Q: What does DFT (PBE) give for Ga6Ir6Mg (P6/mmm, hexagonal) (remark: doubtful: it includes the strain energy of another functional's geometry)?
A: The formation energy per atom is -0.25 eV per atom.

Q: What does r2SCAN+rVV10 give for ReWCo2O8 (P2, monoclinic) (remark: doubtful)?
A: The total magnetic moment per atom is 0.42 μ_B/atom.